| compound | theory | remark | length of the breaking H-H bond at the TS [Å] | imaginary frequency of the transition state (magnitude, rigid slab) [cm^-1] | net Bader charge on the adsorbate in the activated complex [e] | ZPVE correction to the forward barrier height [eV] |
|---|---|---|---|---|---|---|
| the reaction H2* → 2 H* on Al-terminated D023-ZrAl3(110) | rev-vdW-DF2 | DFT didn't follow the whole path | 1.08 | 930 | -0.70 | -0.03 |